DFT results

Formula	Case	Theory	Remark	ΔEB(Al 2p3/2) relative to the substrate line [eV]
hydroxylated α-Al2O3(0001) surface with 15.3 bridging OH groups per nm²	Al atom (bonded to 3 Br, and to 3 O of the surface) of intact adsorbed AlBr3, adsorbate coverage of 0.73 per nm²	HSE06 ΔSCF on r2SCAN+rVV10 geometries	its lab check passed, but had no case like this	1.30